First-principles data

Calculations on the band of the umbrella of CH3 bonded to C (3 modes per cell) at the reacting site after the step O-HfCl3* + tBuOH → O-HfCl2(OtBu)* + HCl (earlier: HfCl4 binds at O-H and loses Cl as HCl) on hydroxylated α-cristobalite SiO2(101) (single silanols, 4.9 OH/nm²) (1.6 nm² surface cell) with r2SCAN+rVV10 (remark: not checked against measurements; the product may have lower forms) yield an out-of-plane IR intensity per cell of 15 km/mol.